Computed values

tetragonal CuCs2F5 (space group P4/mmm) by DFT (r2SCAN) => electron DOS effective mass 11 m_0, N_C (300 K) 9.7e+20 per cm³, energy of the next same-spin conduction band above the lowest conduction band 0.82 eV, density of states effective mass of holes 21 m_0, effective density of states in the valence band at room temperature 2.5e+21 per cm³, valence-band separation E_v1 − E_v2 within the VBM spin channel 0.51 eV
monoclinic C14H24Si2 (space group C2/m) by r²SCAN+rVV10 => electron DOS effective mass 6.5 m_0, N_C (300 K) 4.1e+20 per cm³, energy offset of the second conduction band from the first 0.14 eV, effective mass of holes 3.5 m_0, density of states effective mass of holes 6.8 m_0, effective density of states in the valence band at room temperature 4.5e+20 per cm³